| Compound | Space group | Case | Functional | Remark | Result |
|---|---|---|---|---|---|
| cubic NbO<sub>2</sub> | No. 225 | at 6 GPa | WC | - | DOS within ~0.2 eV of E<sub>F</sub> 1.123 states/eV per atom; average v<sub>F</sub> 1.963 10⁵ m/s |
| orthorhombic SiTi | No. 65 | +1% uniaxial strain along [001] | PBE | - | DOS within ~0.2 eV of E<sub>F</sub> 0.587 states/eV per atom; ΔE vs. the undeformed cell 0.729 meV atom⁻¹; axial stress under uniaxial loading (tensile positive) 1.443 GPa |
| tetragonal O<sub>5</sub>Pb<sub>2</sub>Sn<sub>2</sub>Te | No. 97 | at 2 GPa | PBEsol | - | DOS within ~0.2 eV of E<sub>F</sub> 0.187 states/eV per atom |
| HfSnSe4 | Cmmm | - | PBE | - | DOS within ~0.2 eV of E<sub>F</sub> 0.208 states/eV per atom |
| hexagonal MoN<sub>2</sub>O<sub>2</sub>Y<sub>2</sub> | No. 187 | - | SCAN | - | DOS within ~0.2 eV of E<sub>F</sub> 0.183 states/eV per atom; maximum spin magnetic moment on a single atom 1.038 μ_B |
| tetragonal GePd<sub>2</sub>Si | No. 123 | at 8 GPa | revTPSS | - | DOS within ~0.2 eV of E<sub>F</sub> 0.372 states/eV per atom |
| rhombohedral Nb<sub>3</sub>Si<sub>2</sub>Ta<sub>3</sub> | No. 155 | - | PBEsol | - | DOS within ~0.2 eV of E<sub>F</sub> 1.136 states/eV per atom |
| TaNbC | P3m1 | +2% uniaxial strain along [1-100] | LDA | - | DOS within ~0.2 eV of E<sub>F</sub> 0.308 states/eV per atom; average v<sub>F</sub> 3.241 10⁵ m/s |
| WReS4 | P-6m2 | - | PBE+D3(BJ) | - | DOS within ~0.2 eV of E<sub>F</sub> 0.588 states/eV per atom |
| AlB2-type B<sub>2</sub>Nb | No. 191 | at 10 GPa | PBEsol | - | DOS within ~0.2 eV of E<sub>F</sub> 0.327 states/eV per atom; average v<sub>F</sub> 8.453 10⁵ m/s |
| hexagonal BiC<sub>2</sub>GaTi<sub>4</sub> | No. 187 | - | RPBE | - | DOS within ~0.2 eV of E<sub>F</sub> 0.491 states/eV per atom |
| hexagonal MgPtScSi | No. 186 | -4.5% uniaxial strain along [1-100] | PBEsol | - | DOS within ~0.2 eV of E<sub>F</sub> 0.417 states/eV per atom; ΔE vs. the undeformed cell 18.04 meV atom⁻¹; axial stress under uniaxial loading (tensile positive) -6.742 GPa |
| monoclinic B<sub>4</sub>CoNi<sub>2</sub>Ru | No. 6 | - | PBE | - | DOS within ~0.2 eV of E<sub>F</sub> 0.405 states/eV per atom |
| rhombohedral GeSiSn<sub>2</sub> | No. 160 | - | LDA | - | DOS within ~0.2 eV of E<sub>F</sub> 0.185 states/eV per atom; average v<sub>F</sub> 5.074 10⁵ m/s |
| cubic Bi<sub>2</sub>Cs | No. 227 | - | PBE+D3 | doubtful | DOS within ~0.2 eV of E<sub>F</sub> 0.726 states/eV per atom |
| simple cubic Bi | - | - | WC+SOC | - | DOS within ~0.2 eV of E<sub>F</sub> 0.607 states/eV per atom; average v<sub>F</sub> 11.92 10⁵ m/s |
| orthorhombic HfTa | No. 65 | +1.5% shear strain between [001] and [010] | LDA (VWN) | - | DOS within ~0.2 eV of E<sub>F</sub> 1.699 states/eV per atom; average v<sub>F</sub> 4.057 10⁵ m/s |
| δ-TaN | Fm-3m | - | rev-vdW-DF2 | doubtful | DOS within ~0.2 eV of E<sub>F</sub> 0.378 states/eV per atom |
| cubic CTi | No. 225 | on the lattice of VC | PBEsol | - | DOS within ~0.2 eV of E<sub>F</sub> 0.136 states/eV per atom |
| tetragonal CaO<sub>6</sub>PbRu<sub>2</sub> | No. 121 | on the lattice of SrPbRu2O6 | PBE | - | DOS within ~0.2 eV of E<sub>F</sub> 0.567 states/eV per atom; spin polarization P close to the Fermi level -41.35 %; maximum spin magnetic moment on a single atom 1.241 μ_B |
| tetragonal HfSrZn<sub>2</sub> | No. 123 | -2% uniaxial strain along [001] | PBEsol | - | DOS within ~0.2 eV of E<sub>F</sub> 0.631 states/eV per atom; ΔE vs. the undeformed cell 2.196 meV atom⁻¹; axial stress under uniaxial loading (tensile positive) -1.454 GPa |
| hcp Pd | No. 194 | - | RPBE | - | DOS within ~0.2 eV of E<sub>F</sub> 2.409 states/eV per atom; average v<sub>F</sub> 2.181 10⁵ m/s |
| tetragonal N<sub>4</sub>Ta<sub>3</sub>W<sub>3</sub> | No. 99 | - | r2SCAN | - | DOS within ~0.2 eV of E<sub>F</sub> 0.268 states/eV per atom |
| trigonal Ag<sub>2</sub>Ga<sub>2</sub>SSe<sub>3</sub> | No. 156 | - | PBE+D3(BJ) | - | DOS within ~0.2 eV of E<sub>F</sub> 0.265 states/eV per atom |